r²SCAN gives MgB16N16 [#156] a net magnetic moment μ of 0.00 μB per atom.

r²SCAN predicts that Sn2CoLa [#63] has a cell volume per atom of 23.9 Å³/atom.

the study of a defect (r2SCAN+rVV10, against HSE06's band edges) gives H in an interstitial position (H_i) in AlSbTe3 [#160] an E_f(defect) at E_F = (E_V + E_C)/2 for the most favorable chemical potentials of 0.85 eV.

r²SCAN gives NbTaTi4O13 [#10] a cell volume per atom of 12.7 Å³/atom.

r2SCAN with independent particles and HSE06's gap gives V4Sn3O16 [#12] (gap: HSE06, wavelength: 589, thickness: 500) a difference in optical absorption threshold between polarizations of 0.36 eV, an optical absorption coefficient α at 589 nm of 0.00 per μm, a theoretical maximum solar cell efficiency for a film 500 nm thick of 0.0 %, an independent-particle electronic dielectric constant of 4.00 and an Abbe number V_d of 25.9.

r²SCAN gives Pt8Na [#12] a compression modulus of 227 GPa.

r2SCAN+rVV10 gives AlLaSi [#109] a cell volume per atom of 22.8 Å³/atom.

GGA-PBEsol predicts that cubic CaSiO3 perovskite [#221] has a G of 163 GPa and a Young's modulus (Y) of 396 GPa.